OH-terminated m-ZrO2(-111) (4.5 bridging OH nm⁻²), surface Zr atom (bonded to 6 O, and to N of the adsorbate; 1.3 Å below the adsorbate-free surface's top heavy atom) beside intact adsorbed (3-aminopropyl)triethoxysilane, adsorbed at a surface density of 0.75 × 10¹⁴ per cm² / PBEsol ΔSCF on r²SCAN+rVV10 geometries (remark: its lab check passed, but had no case like this; a bond of the surface opens; less sure for a transition metal in a compound) / Zr 3d5/2 CLS relative to the substrate component 0.14 eV